We ran DFT (r2SCAN) on wurtzite-type GaN with erbium substituted on 4.17% of the cation sites (zero stress, single Ga46Er2N48 SQS, monodomain state) (remark: the same calculation in r2SCAN+rVV10 missed its lab check) and found that its piezo coefficient d33 is 3.1 pm/V, its piezo coefficient d31 is -1.6 pm/V, its piezo coefficient d15 is -3.2 pm/V and its effective thin-film piezoelectric constant d33,f, clamped in plane, along c is 2.25 pm/V. We ran harmonic transition-state theory on r2SCAN+rVV10//rev-vdW-DF2 on Mo(CO)6* → Mo(CO)5* + CO* on Mo(110) (remark: the same calculation in rev-vdW-DF2 missed its lab check on barriers) and found that its log10 of the forward rate constant in s⁻¹ at 200 °C is 11.6, its log10 of the forward rate constant in s⁻¹ at 300 °C is 11.8, its log10 of the forward rate constant in s⁻¹ at 400 °C is 11.9, its lg(k_rev/s⁻¹) at 300 °C, site-normalised, unit coverages is -0.7 and its log10 of the reactive uptake coefficient per gas-surface collision at T = 300 °C is 0.0. We ran transition-state theory on optB88-vdW//r2SCAN+rVV10 on the reaction Mo(CO)6 → Mo(CO)5* + CO* at a full inhibitor layer of ethanol (bound by EtOH → C2H5O* + ½ H2; 6.7 per nm²), less one molecule per cell, on bare W(110) surface (supercell area 1.48 nm², p_gas = 10 Pa) (remark: not checked against measurements; from a constrained structure, not a true saddle; other bonds change too; the inhibitors move aside, over an unknown barrier; the reference layer relaxed to a lower form; the top may be a constrained point on the way into the layer; with estimated vibrations) and found that its log10 of the net rate per site in s⁻¹ at 150 °C, ignoring competing reactions is -26.4, its log10 of the net rate per site in s⁻¹ at 250 °C, ignoring competing reactions is -21.8 and its log10 of the net rate per site in s⁻¹ at 350 °C, ignoring competing reactions is -18.6. We ran optB88-vdW//rev-vdW-DF2 on the (201) surface plane of NiSi (nickel monosilicide) in Pnma (outer planes as cut: Ni/Si/Si/Ni at depths of 0.0/0.4/0.6/1.0 Å, axes: 5.2 × 3.4 × 5.6 Å) (remark: not checked against measurements) and found that its surface energy γ is 2.08 J/m2. We ran ωB97M-V/C-PCM//B3LYP-D4 on hydrolytic cleavage of the silicon–oxygen bond of the SiO2 model compound SiF3-OSi(OH)F2 by H3O⁺ in aqueous acid (microsolvated by 3 extra waters, 1 mol/L etchant, associative route) (remark: this method missed its lab check; the change with temperature is unreliable; probably too high, as the hydronium must stay beside the bond) and found that its log10(k_Eyring/s⁻¹) per bond at 80 °C with 1 mol/L etchant is -3.6 and its log10(k_Eyring/s⁻¹) per bond at 160 °C with 1 mol/L etchant is -2.5. When an O atom (in CH3O; bonded to C, and to Ga of the surface) of reacted MeOH (split into CH3O (on Ga) and H (on N)) on pristine GaN(10-10) (adsorbate coverage of 1.01 per nm²) is calculated with r2SCAN ΔSCF on r2SCAN+rVV10 geometries (remark: its lab check passed, but had no case like this; other products may be lower), the O 1s binding energy (referenced to the vacuum level of the adsorbate-free surface, calibrated to one measured line) is 535.36 eV. When a C–Co defect pair (C_Si–Co_i) in c-silicon (charge 0, spin 1/2, about C2v symmetry, nucleus: Si with 1 C at 1.99 Å, 1 Co at 2.37 Å and 3 Si at 2.44 to 2.46 Å, 2.37 Å from the atom with the most spin, mean of 2 alike) is calculated with hybrid DFT (HSE06) (remark: the isotropic part lacks core polarization), the smallest-magnitude principal value of the ²⁹Si hyperfine tensor is 5.31 MHz, the ²⁹Si hyperfine parameter A2 (principal values ordered by magnitude) is -6.14 MHz and the largest-magnitude principal value of the ²⁹Si hyperfine tensor is 10.8 MHz. When a surface O atom (bonded to H and Si, and to B of the adsorbate; donating an H bond to O; level with the adsorbate-free surface's top heavy atom) beside intact adsorbed BF3 on α-cristobalite SiO2(101) with 4.9 single silanols per nm² (coverage 0.61 per nm²) is calculated with r2SCAN ΔSCF on r2SCAN+rVV10 geometries (remark: its lab check passed, but had no case like this), the O 1s binding energy (referenced to the vacuum level of the adsorbate-free surface, calibrated to one measured line) is 540.22 eV, the O 1s binding energy shift relative to the substrate peak is 2.25 eV, the O 1s CLS in the initial-state approximation, relative to the substrate peak is 1.78 eV and the O 1s final-state shift vs. the substrate line is 0.47 eV. When a Ga atom (bonded to 5 O; 4.00 Å from the defect) at interstitial H (charge +1; as a hydroxyl; nearest metals Zn at 2.4 Å, In at 2.4 Å, Zn at 2.6 Å, Ga at 2.7 Å and Zn at 2.9 Å) in a-In–Ga–Zn–O with cation ratio In:Ga:Zn = 2:2:1 is calculated with DFT (r2SCAN) (remark: such values missed their lab check; a learned potential made the glass), the quadrupole interaction constant C_Q of the ⁷¹Ga nucleus is 8.5 MHz and the asymmetry parameter η of the electric field gradient tensor is 0.55. When Si_i (intralayer) in free-standing monolayer 2H-WSe2 is calculated with dielectric-dependent range-separated hybrid r2SCAN (remark: the same atoms are lower as another defect; such values missed their lab check), the (+1/0) donor level above the valence band is 0.27 eV, the donor ionization energy (+1/0) is 2.31 eV, the CTL (+1/0) w.r.t. vacuum is -5.50 eV, the acceptor ionization energy (0/-1) is 2.65 eV, the (0/-1) acceptor level below the conduction band is -0.08 eV and the CTL (0/-1) w.r.t. vacuum is -3.11 eV. We ran HSE06 + one-dimensional multiphonon theory on Sc on In's site in bixbyite In2O3 in Ia-3 (on the In site with 6 O neighbours at a mean 2.19 Å, net spin 1 μB at charge +1 and 0 μB at charge 0) (remark: the host also self-traps holes; from an extrapolated curve; such values missed their lab check badly, and real capture can be far faster) and found that its σp(T = 300 K) for direct multiphonon capture of a hole at a defect of charge 0 is 6e-17 cm², its σp(T = 150 K) for direct multiphonon capture of a hole at a defect of charge 0 is 6.6e-18 cm², its σp(T = 450 K) for direct multiphonon capture of a hole at a defect of charge 0 is 1.6e-16 cm², its hole capture coefficient Cp at room temperature by direct multiphonon capture, initial charge state 0 is 3.1e-10 cm³/s and its apparent activation energy Eσ for hole capture at charge 0, from the cross-section near 300 K is 0.07 eV. When the GeCl2(OH) + Cl⁻ channel of DEA to gaseous GeCl3(OH) is calculated with B2GP-PLYP-D3(BJ)//ωB97X-D3(BJ) (remark: not checked against measurements), the thermochemical threshold at 0 K is 0.35 eV. We ran rev-vdW-DF2 on r2SCAN+rVV10 geometries on one Ru atom on free-standing monolayer 1T-SnS2 with one S vacancy in the upper face (remark: the same calculation in r2SCAN+rVV10 missed its lab check) and found that its E_ads at the most favorable site, referenced to the isolated atom, positive for binding is 7.47 eV, its ΔETS for atom permeation, referenced to the gas-phase atom is -4.41 eV, its energy at the global minimum site vs. adatom on the pristine sheet is -1.89 eV and its saddle-point energy for permeation through the sheet, relative to an adatom on the pristine sheet is 1.17 eV. When the second transition state in the aqueous cleavage of the Si-O bond of Si(CH2Cl)(OH)2-OSiH3 (a cluster model of a low-k film or a silane's monolayer) by OH⁻ (3 further explicit waters, etchant at 1 mol/L, associative path; at this point: Si-O breaks) is calculated with ωB97M-V/SMD//B3LYP-D4, the Wiberg bond index of the Si–O bond to the leaving group is 0.20, the IAO charge on the central Si atom is 1.79 e and the partial charge on the leaving oxygen from intrinsic atomic orbital analysis is -1.06 e. When Cu on Zn's site next to a vacancy of Zn in wurtzite ZnO in P63mc (charge -1, spin 1, about Cs symmetry, nucleus: Zn with 4 O at 1.95 to 2.03 Å, 3.22 Å from the atom with the most spin, mean of 2 alike) is calculated with PBEsol on HSE06 geometries (remark: the isotropic part lacks core polarization), the isotropic part of the zinc-67 hyperfine coupling is -2.51 MHz and the Zn-67 anisotropic HFCC A_dip (A∥ = A_iso + 2A_dip) is -0.63 MHz. When an O atom (bonded to 3 Ga; 3.00 Å from the defect) at interstitial H (charge -1; as a hydroxyl; nearest metals Ga at 2.6 Å, Ga at 2.6 Å, Ga at 2.7 Å, Ga at 2.8 Å and Ga at 2.8 Å) in amorphous indium gallium oxide with an atomic In:Ga ratio of 1:5 is calculated with LAK on r2SCAN geometries (remark: such values missed their lab check; a learned potential made the glass; metals trap two of the electrons, and in HSE06 such forms are almost never as stable as charge +1; includes a lasting rearrangement of the glass), the electric quadrupole coupling constant C_Q of the O-17 nucleus is 5.22 MHz. We ran LAK on r2SCAN geometries on a Zn atom (bonded to 4 O; to 5 O without the defect; 3.71 Å from the defect) at an O vacancy holding one H (charge +1; as H on metal; the missing O was bonded to 4 Zn; nearest metals Zn at 1.8 Å, Zn at 1.8 Å, Zn at 2.4 Å, Zn at 2.9 Å and Zn at 3.1 Å) in amorphous indium zinc oxide with an atomic In:Zn ratio of 1:5 (remark: such values missed their lab check; a learned potential made the glass) and found that its C_Q (e²qQ/h) of ⁶⁷Zn is 25.7 MHz. We ran scalar-relativistic PBE0 on a pair of neutral Li and Fe atoms in vacuum (ΔE = E_pair − ΣE_atom, lowest electronic state identified) (remark: not checked against measurements) and found that its interaction energy at a separation of 1.3 Å is 3.865 eV, its interaction energy at a separation of 1.4 Å is 2.559 eV, its interaction energy at a separation of 1.5 Å is 1.615 eV, its interaction energy at a separation of 1.6 Å is 0.908 eV, its interaction energy at a separation of 1.8 Å is -0.024 eV and its interaction energy at a separation of 2 Å is -0.512 eV. When an As atom (bonded to 3 Cl) of gaseous arsenic trichloride (AsCl3) (molecule in vacuo) is calculated with PBEsol ΔSCF on r2SCAN+rVV10 geometries (remark: its lab check passed, but lacked some of these elements), the arsenic 3d5/2 core-electron binding energy shift (ΔCEBE) from As bonded to 3 H in gaseous AsH3 is 2.38 eV. We ran ωB97X-D3(BJ) on the transition state for the gas-phase ligand-exchange reaction PtCl2(CO)2 + AlI3 → PtClI(CO)2 + AlClI2 (on the singlet potential energy surface) and found that its d(Pt–Cl) of the breaking bond is 2.49 angstrom, its Mayer bond order for the Pt-Cl bond being cleaved is 0.41, its d(Al–I) of the breaking bond is 2.55 angstrom, its Mayer bond order for the Al-I bond being cleaved is 0.82, its forming Pt–I bond length is 2.87 angstrom and its forming-bond Pt-I Mayer BO is 0.36. We ran optB88-vdW//rev-vdW-DF2 on C6H6 adsorbed on CsCl-type RuSi(110) with Ru/Si termination (remark: the same calculation in rev-vdW-DF2 missed its lab check) and found that its adsorption energy E_ads (negative = bound) is -0.64 eV and its formation energy referenced to gas-phase CH4 and H2 is 5.63 eV. When the reaction Si(CH3)3* → Si(CH3)2* + CH3* on Ni(111) is calculated with RPBE//rev-vdW-DF2, the forward activation barrier from the adsorbed reactant is 0.49 eV. When dissociative electron capture by gaseous SiFBr2 to give SiBr2⁻ and atomic fluorine is calculated with r2SCAN-D4//ωB97X-D3(BJ) (remark: not checked against measurements), the thermochemical threshold at 0 K is 3.29 eV. When the gas-phase oxidative addition RhCl(CO) + HCl → RhHCl2(CO) is calculated with ωB97M-V//ωB97X-D3(BJ), the Eckart tunnelling factor for the highest-energy transition state of the triplet pathway at 100 °C is 1.4, the Eckart tunnelling factor for the highest-energy transition state of the triplet pathway at 200 °C is 1.2, the Eckart tunnelling factor for the highest-energy transition state of the triplet pathway at 300 °C is 1.1 and the Eckart tunnelling factor for the highest-energy transition state of the triplet pathway at 400 °C is 1.1. When the reaction N-H* + Hf(NEt2)4 → N-Hf(NEt2)3* + HNEt2 (first ligand exchange) on (0001) surface of β-Si3N4 covered by 6.0 NH2 and 6.0 NH per nm² (1.50 nm² supercell) is calculated with r2SCAN+rVV10, the zero-point energy correction to the activation energy from the adsorbed state is -0.10 eV, the zero-point correction to ETS, with the separated reactants as the zero of energy is -0.10 eV, the ΔZPE_ads before reaction is 0.00 eV and the zero-point vibrational energy (ZPVE) correction to the reaction energy between separated reactants and separated products is 0.00 eV. When a 4-layer stack of BN in Ab Bc Ca Ab stacking (site letters run upward, cations lowercase and anions uppercase, doped between two symmetric gate electrodes, Fermi statistics at 300 K, nuclei fixed) is calculated with r2SCAN+rVV10 (remark: not checked against measurements; rough if the carriers fill a light pocket), the EF − EV at p = 3×10¹³ cm⁻² is 1 meV, the EF − EV at p = 1×10¹³ cm⁻² is 29 meV and the EF − EV at p = 0.3×10¹³ cm⁻² is 56 meV. When the gas-phase reaction IrF5 → IrF4 + F is calculated with a collision-limit estimate on PBE0-D3(BJ) with Lindemann falloff (remark: not checked against measurements), the upper bound on the rate constant as log10(k/s⁻¹), 300 °C, 100 Pa N2 is -0.8. We ran rev-vdW-DF2 on a parallel bilayer of Bi2Se3 on InSe in AbbA CaBcA stacking (sites labeled bottom to top, uppercase for anions and lowercase for cations, strained to the same lattice parameter) (remark: not checked against measurements; sensitive to the choice of valence shells) and found that its energy relative to AbbA BcAbC stacking is -4.09 meV per unit cell and its vdW gap d_vdW (atomic plane to atomic plane) is 2.881 angstrom. When the conversion of [MoO2(OH)2(H2O)] to [MoO2(C4H5O6)(OH)(H2O)] in water with uptake of C4H6O6 and release of H2O (ligand, in any protonation state: L-tartrate) is calculated with ωB97M-V/SMD//B3LYP-D4 with no outer waters (remark: not checked against measurements, and ωB97M-V/SMD's mean absolute error on binding constants is 8.1 log units), the logarithm of the equilibrium constant (log_10 K) at 25 °C is 2.3 and the standard reaction Gibbs energy at 25 °C is -12.9 kJ mol⁻¹. We ran optB88-vdW//rev-vdW-DF2 on MeCpH adsorbed on Pt(111) (MeCpH: 1-methylcyclopentadiene) (remark: the same calculation in rev-vdW-DF2 missed its lab check on binding energies) and found that its G_ads (harmonic), 10 Pa, 200 °C is -0.83 eV, its G_ads (harmonic), 10 Pa, 300 °C is -0.53 eV and its G_ads (harmonic), 10 Pa, 400 °C is -0.22 eV. When the gas-phase reaction Al(CH3)3 → Al(CH2)(CH3) + CH4 is calculated with optB88-vdW//PBE0-D3(BJ) (remark: the same calculation in ωB97M-V missed its lab check on main-group barriers), the single-step activation enthalpy at 298 K is 291.7 kJ mol⁻¹. We ran hybrid DFT (HSE06) on N at an interstitial site (N_i) in InGaZnO4 (IGZO) in P2/m (ordered cations, spin moment of 2 μB in the +1 charge state and 1 μB in the 0 charge state, with the +1 state in a metastable geometry) (remark: one charge is never the lowest (negative U)) and found that its ΔQ in the one-dimensional configuration coordinate diagram (+1/0) is 3.23 amu^½ Å and its largest atomic displacement between the +1 and 0 charge states is 0.18 angstrom.